First-principles data

Compound; Symmetry; System; Functional; Remark; Result
α-quartz silicon(IV) oxide; -; defect pair of zirconium substituting for silicon and arsenic substituting for silicon, charge +1; DFT-r2SCAN; -; "Bader charge on a single Si atom at 4.3 Å from the defect centre 3.22 e; Bader charge on a single Si atom at 4.6 Å from the defect centre 3.23 e; Bader charge on a single O atom at 5.0 Å from the defect centre -1.62 e"
gas-phase dissociation c-C3F6O⁻ (rearranged) → C2F3O (SMILES F[C]1OC1(F)F) + CF3⁻; -; parent molecule: hexafluoropropylene oxide; ωB97M-V//ωB97X-D3(BJ); not checked against measurements; energy of dissociation at 0 K 4.20 eV
gaseous MoOF4; -; 10 Pa in 100 Pa of N2; unimolecular rate theory on r2SCAN-D4//PBE0-D3(BJ); the same calculation in ωB97M-V missed its lab check on main-group rates; "log10 of an upper bound on the summed rates of all one-step unimolecular decomposition channels in s⁻¹ at 100 °C -45.9; log10 of an upper bound on the summed rates of all one-step unimolecular decomposition channels in s⁻¹ at 200 °C -32.3; log10 of an upper bound on the summed rates of all one-step unimolecular decomposition channels in s⁻¹ at 300 °C -23.5; log10 of an upper bound on the summed rates of all one-step unimolecular decomposition channels in s⁻¹ at 400 °C -17.5"
Heusler LuCu₂In; Fm3̄m; r2SCAN structure; LAK; -; ρλ at constant λ 14.2 ×10⁻¹⁶ Ω m²
the gas-phase reaction PtMe2(cod) + HF → PtMeF(cod) + CH4; -; cod: 1,5-cyclooctadiene; CCSD(T)//PBE0-D3(BJ); "not checked against measurements; the barrier from the reactants' complex may be much higher"; Δ‡H (one step, 298 K, from separated reactants) 93.0 kJ mol⁻¹
H-covered Si(111); -; "reaction SiH4(g) + H* → SiH3* + H2(g) (exchange with a surface group; the molecule's Si atom gives one of its own H atoms to the leaving group, and takes the surface's) at a surface Si atom, 1.15 nm² cell"; transition-state theory on ωB97M-V//r2SCAN+rVV10 with a CCSD(T) cluster correction; not checked against measurements; "log10 of the reaction rate per free site in s⁻¹ from the gas at 1 Torr and 400 °C -12.1; log10 of the reaction rate per free site in s⁻¹ from the gas at 1 Torr and 600 °C -7.9; log10 of the reaction rate per free site in s⁻¹ from the gas at 1 Torr and 800 °C -5.2; log10 of the reaction rate per free site in s⁻¹ from the gas at 1 Torr and 1000 °C -3.3"
cubic rhodium aluminide; Pm3̄m; unsupported Ø 1.52 nm nanowire with [110] axial orientation, made, 58 atoms per repeat, as Al29Rh29, 300 K, current along the wire; PBEsol on rescaled r2SCAN geometries; "not checked against measurements; its moments gain little, and may vanish with more k-points; the k-mesh may miscount a channel"; "ballistic conductance at E − E_F = -0.2 eV 7.25 G₀; ballistic conductance at E − E_F = -0.1 eV 9.20 G₀; ballistic conductance at E − E_F = +0.1 eV 8.67 G₀; ballistic conductance at E − E_F = +0.2 eV 8.45 G₀"
tetragonal germanium(IV) oxide; -; defect pair of an oxygen vacancy and silicon substituting for germanium, charge +2; DFT-r2SCAN; such values missed their lab check; "initial-state O 1s BE shift vs. the perfect crystal (avg. of 4 atoms, 1.9 Å from defect center) 0.79 eV; initial-state O 1s core-level binding energy shift relative to the pristine crystal for an atom 2.8 Å from the defect center 1.01 eV; average initial-state Ge 2p core-level shift (CLS, binding-energy scale) from pristine bulk for 2 atoms in the shell 2.9 Å from the defect center, lower in value of the shell's 2 environments 0.70 eV; initial-state Ge 2p core-level binding energy shift relative to the pristine crystal, averaged over 2 atoms at 2.9 Å from the defect center (higher value of 2 inequivalent site types at that distance) 1.08 eV; initial-state O 1s BE shift vs. the perfect crystal (avg. of 2 atoms, 3.1 Å from defect center) 0.81 eV; average initial-state O 1s core-level shift (CLS, binding-energy scale) from pristine bulk for 4 atoms in the shell 3.3 Å from the defect center, lower in value of the shell's 2 environments 0.81 eV"
second intermediate of Y-O bond breaking in the aqueous etching of Y₂O₃ by HF (modeled with the YCl₂(H₂O)-OY(OH)₂(H₂O) cluster); -; "3 further explicit waters, etchant at 1 mol/L, a path on which the metal first binds the new group; at this point: with the bond whole and a new group other than water on the metal"; B3LYP-D4/C-PCM; -; "Y–O_LG distance (LG: leaving group) 2.583 Å; Y–F bond distance (new bond) 2.159 Å; angle between the newly formed bond and the leaving-group bond 76 °"
reaction Ru(EtCp)2(g) + 1/2 [AlH(CH3)2]3(g) → RuAl(s) + 1/2 Al(CH3)3(g) + 2 cyclo[C(CHCH3)CHCHCHCH](g) + H2(g) + 3/2 CH4(g); -; -; RPBE//rev-vdW-DF2; this method missed its lab check, putting depositions too far uphill; "ZPE-uncorrected reaction energy (electronic energies only) 0.20 eV; free energy of reaction, ΔG_r, at 200 °C and a partial pressure of 1 bar for each gas -2.49 eV; free energy of reaction, ΔG_r, at 300 °C and a partial pressure of 1 bar for each gas -3.00 eV; free energy of reaction, ΔG_r, at 400 °C and a partial pressure of 1 bar for each gas -3.50 eV"
β-Ga2O3; C2/m; Be on Ga's site, tetrahedral Ga site, charge -1, no free-carrier scattering, 1e20 defects/cm³, averaged over directions; PBEsol (partly with r2SCAN force constants) + T-matrix and Boltzmann transport; "the same calculation in r2SCAN missed its lab check on dopants that give free carriers; the defect's scattering is probably a little low; the change in the bonds probably reaches beyond the atoms calculated; probably a little high, from the phonon mesh"; "decrease in the lattice contribution to the thermal conductivity at room temperature 7.5 %; additional thermal resistivity at room temperature 4.8 m K/kW"
gas-phase electron-impact dissociative ionization e + TaHCl₂ → TaHCl⁺ + Cl + 2e; -; -; ωB97M-V//ωB97X-D3(BJ); not checked against measurements; 0 K thermochemical limit for the reaction 12.74 eV
hydrogenated amorphous silicon carbonitride (SiCN:H) with 39% H (modelled as Si36N22C28H54); -; reaction Si-CH3 + H2S → Si-SH + CH4 of one molecule with one Si-CH3 bond, at one 1.88 Å bond picked for a low transition state, with the attacked Si bonded to 1 N and 3 C, and the leaving C to 3 H and 1 Si at angles of 106°, 112° and 116° to the bond; r2SCAN on r2SCAN+rVV10 geometries; "barely checked against measurements; the glass is a bond-switching model; probably about 0.2 eV too low, to judge by coupled cluster on molecules"; "E_TS (vs. free gas + empty glass) 1.90 eV; barrier height from the molecule's lowest-energy configuration adjacent to the bond 2.00 eV"
SiC/Rh(111) adsorption system; -; -; rev-vdW-DF2; -; "Bader charge on the adsorbate (net) 0.04 e; adsorbate-induced work function change, one adsorbate per 1.01 nm² -0.08 eV; highest harmonic vibrational frequency of the adsorbate 664 1/cm"
conversion of adsorbed CCCH₂O and adsorbed oxygen into adsorbed CCCHO and adsorbed OH on Cu(111); -; -; harmonic transition-state theory on r2SCAN+rVV10//rev-vdW-DF2; the same calculation in rev-vdW-DF2 missed its lab check on barriers; "log10 of the forward reaction rate per site in s⁻¹ at unit coverages and 200 °C 4.3; log10 of the forward reaction rate per site in s⁻¹ at unit coverages and 300 °C 5.8; log10 of the forward reaction rate per site in s⁻¹ at unit coverages and 400 °C 6.8; log10 of the reverse rate coefficient in s⁻¹ per surface site at 300 °C, for unit coverages of the reacting species 1.8"
Co–Sb pair (neutral atoms, isolated); -; lowest electronic state found, relative to the separate atoms; scalar-relativistic Hartree-Fock; not checked against measurements; pair potential V(r) at r = 2.2 Å 1.540 eV
amorphous InGaZnO_x (In/Ga/Zn molar ratio 1/4/1); -; O atom (bonded to 1 In, 1 Ga and 1 Zn at 1.80 to 2.20 Å), defect-free, quenched sample 2; LAK on r2SCAN geometries; "such values missed their lab check; a learned potential made the glass"; electric quadrupole coupling constant C_Q of the O-17 nucleus 4.93 MHz
an isolated pair of neutral B and Nb atoms; -; lowest electronic state found, relative to the separate atoms; scalar-relativistic MP2; not checked against measurements; "pair potential V(r) at r = 0.125 Å 9542.6 eV; pair potential V(r) at r = 0.15 Å 6889.8 eV; pair potential V(r) at r = 0.2 Å 4021.4 eV; pair potential V(r) at r = 0.25 Å 2612.4 eV; pair potential V(r) at r = 0.3 Å 1767.6 eV; pair potential V(r) at r = 0.35 Å 1215.6 eV"
gas-phase reaction Al(CH3CH(CH2)CH3)2F → Al(CH3CH(CH2)CH3)(CH3CHCH2)F + CH3; -; -; a collision-limit estimate on ωB97M(2)//PBE0-D3(BJ) with Lindemann falloff; not checked against measurements; upper bound on the rate constant as log10(k/s⁻¹), 300 °C, 100 Pa N₂ -11.5
single adsorbed Ru atom on Ru(0001) with N coadsorbed at 0.25 ML; -; -; RPBE; "the same calculation in r2SCAN+rVV10 missed its lab check on metal adatoms; functionals disagree on its spin; the added element's arrangement is assumed"; E_ad, free-atom reference (negative for exothermic adsorption) -4.251 eV
SiHCl₃ adsorbed on TiN(111) terminated by a NH monolayer that continues the N sublattice; -; coverage 1.08 per nm², intact; r2SCAN+rVV10; "not checked against measurements; an idealized termination"; E_slab+ads − E_slab − E_ads,free -0.39 eV
amorphous Al₂O₃ surface bearing 7.2 OH groups per nm²; -; "reaction W(CO)6 → W(CO)5* + CO at a full inhibitor layer of (dimethylamino)trimethylsilane (bound by SiMe3(NMe2) + H* → SiC3H9* + C2H7N; 2.7 per nm²), less one molecule per cell,, 1.11 nm² cell, gas at 10 Pa"; transition-state theory on rev-vdW-DF2//r2SCAN+rVV10; "not checked against measurements; one patch of a glass that a learned potential made; the slab has a lower form; with estimated vibrations"; "activation energy for reaction out of the adsorbed state from the Arrhenius equation at 250 °C 1.45 eV; log10 of the first-order rate constant for reaction of the adsorbed species, in s⁻¹, at 250 °C -2.8; lg(k_rev/s⁻¹), T = 250 °C 2.9; log10 of the reactive sticking coefficient at 250 °C -15.6"
clean tungsten (110) surface; -; "reaction Mo(PhEt)2 → C16H19Mo* + H* (by C-H scission; Mo(PhEt)2 = bis(ethylbenzene)molybdenum) at a full inhibitor layer of 3-hexyne (bound by hexyne → C6H9* + ½ H2; 3.4 per nm²), less one molecule per cell,, 1.48 nm² cell, gas at 10 Pa"; transition-state theory on optB88-vdW//r2SCAN+rVV10; "not checked against measurements; a structure isn't fully relaxed; assumes that the H is carried off; with estimated vibrations"; "lg(r_net / s⁻¹) per site, competing pathways excluded, T = 150 °C 3.2; lg(r_net / s⁻¹) per site, competing pathways excluded, T = 250 °C 2.2; lg(r_net / s⁻¹) per site, competing pathways excluded, T = 350 °C 1.4"
monoclinic hafnium(IV) oxide; P2₁/c; osmium substituting for hafnium, net spin 2 μB at charge 0 and 1 μB at charge -1; r2SCAN + one-dimensional multiphonon theory with HSE06 coupling; such values missed their lab check badly, and real capture can be far faster; electron trapping cross-section at room temperature, direct multiphonon mechanism, trap charge 0 before capture 4.5e-18 cm²